crystal; case; method; remark; internuclear distance of the oxygen-molybdenum bond [Å]; interatomic distance of the O-Si bond (adsorbate to substrate) [Å]; vertical distance above the highest heavy atom of the adsorbate-free surface [Å]
Si(100)-(2×1) with two Br atoms per dimer, one at each end; "O atom (in Cl2MoO2; bonded to Mo, and to Si of the surface) of reacted MoO2Cl2 (turned into BrCl2MoO2 (with Br from the slab, on Si)), 0.85 nm⁻² coverage"; r2SCAN+rVV10; other products may be lower; 1.87; 1.65; -0.5